Calculations on Y2NiN2 [I4/mmm] with r²SCAN yield a unit-cell parameter a of 3.448 angstrom and a c-axis lattice parameter of 12.00 angstrom.

Calculations on Sr2PdGa3 [P-6m2] with PET-MAD-S 1.6 (machine-learned potential) yield a volume of 25.1 Å³ per atom.

With HSE, we obtain for KCaSbI6 (11-20) [P312] (thickness t = 7.8 Å) a calculated E_gap of 3.20 eV.

With r²SCAN, we obtain for a neutral zinc monovacancy (5-fold site) in Sr2Pd4Zn3Al [P-4m2] (vs. pure elements, 30 atoms/cell) a defect formation enthalpy ΔH_f of 1.28 eV.

With optB86b-vdW, we obtain for PtPd3Ni4 [I4/mmm] a magnetic moment of 0.52 μ_B/atom.

With GGA-PBEsol, we obtain for a neutral arsenic monovacancy (4-fold site) in ordered SrPd2P0.5As1.5 [P-4m2] (vs. pure elements, 40 atoms/cell) a defect formation enthalpy ΔH_f of 0.99 eV.

Calculations on a neutral La-on-Al antisite (site 1 of 3) in La2Ag3CuAl4 [P-4m2] (40-atom cell) with r²SCAN yield an average nearest-neighbor outward relaxation at the defect site of 0.288 angstrom and a largest host-atom relaxation distance of 0.300 angstrom.

With r²SCAN, we obtain for chromium substituting for gallium in corundum-type Ga2O3 (1/16 substitution) a unit-cell parameter a of 4.986 angstrom, a c-axis lattice parameter of 13.45 angstrom, an average distance from the dopant site to its 6 nearest neighbors of 1.994 angstrom and a relative change in mean atomic volume of 0.083 %.

With r²SCAN, we obtain for a neutral palladium monovacancy (site 4 of 7) in Pd14CuBi [Amm2] (vs. pure elements, 32 atoms/cell) a defect formation enthalpy ΔH_f of 1.30 eV.

With GGA-PBEsol, we obtain for the (110) surface of InSb-IV [Cmcm] (4.3 Å film) (remark: doubtful: the cells may differ in a second way, such as a distortion that only some of them made, so their differences needn't come from the stated change) a surface formation energy of 0.52 J m-2.

Calculations on a nanosheet of HfTeHI [R3m] (N = 3 layers) with rVV10 (remark: doubtful) yield an electron work function of 2.75 eV.

With r²SCAN, we obtain for indium substituting for gallium (12-fold site) in LaRhGa5 [P4/mmm] (1/20 substitution) a unit-cell parameter a of 4.427 angstrom, a c-axis lattice parameter of 7.022 angstrom, an average distance from the dopant site to its 12 nearest neighbors of 3.160 angstrom and a relative change in mean atomic volume of 1.111 %.

Calculations on La6NiSn2 [Fm-3m] with HSE yield a calculated E_gap of 0.00 eV.

With MACE-MPA-0 (machine-learned potential), we obtain for Rh2B (0 1 0) [Pnma] (thickness t = 3.8 Å) a surface formation energy of 1.49 J m-2.

Calculations on the (010) surface of SrZrSe3 [Pnma] (5.9 Å film) with vdW-DF-cx yield a calculated direct gap E_g,dir of 1.501 eV.

Calculations on mercury substituting for silver in RaAgSF [P4/nmm] (1/8 substitution) with GGA-PBEsol (remark: doubtful: the moment doesn't fit the electron count, so bands are partly filled on this k-mesh) yield a calculated largest gap near E_F of 0.624 eV and a calculated E_LUMO − E_HOMO of 0.000 eV.

With GGA-PBEsol, we obtain for molybdenum substituting for titanium (site 1 of 2) in BaTiO3 [C2221] (1/6 substitution) (remark: doubtful: the cell isn't fully relaxed) a calculated largest gap near E_F of 1.433 eV and a calculated E_LUMO − E_HOMO of 0.000 eV. Experiment gives undoped BaTiO3 (P4mm) a band gap of 3.1 eV (bulk).

Calculations on gold substituting for palladium (site 1 of 2) in MgPd2Cu [I4/mmm] (1/16 substitution) with r²SCAN yield a DOS within ~0.4 eV of E_F of 0.244 states/eV per atom.

Calculations on boron substituting for silicon in CaZrSi2O7 [C2] (1/6 substitution) with SevenNet-l3i5 (machine-learned potential) yield a substitutional energy of 3.69 eV.

With LDA, we obtain for the (110) surface of Ba2V2O7 [C2/m] (18.5 Å film) (remark: doubtful: it includes the strain energy of another functional's geometry) a surface formation energy of 0.50 J m-2.

With GGA-PBEsol, we obtain for La3Pt2In3 [P-62m] a heat of formation of -0.83 eV per atom.

Calculations on a neutral palladium-on-gold antisite defect in Pd6AuZn [P4/mmm] (calculated in a cell of 32 atoms) with GGA-PBEsol yield a DOS within ~0.4 eV of E_F of 0.996 states/eV per atom.

With r²SCAN, we obtain for AuCu5Sn6 [P-31m] a calculated E_gap of 0.00 eV.

With vdW-DF2, we obtain for a neutral germanium-on-thallium antisite defect in Tl2MnGeCl6 [R-3] (calculated in a cell of 30 atoms) (remark: not the ground state) a M_tot per cell of 13.99 μ_B and a max. atomic spin moment m_s of 4.358 μ_B.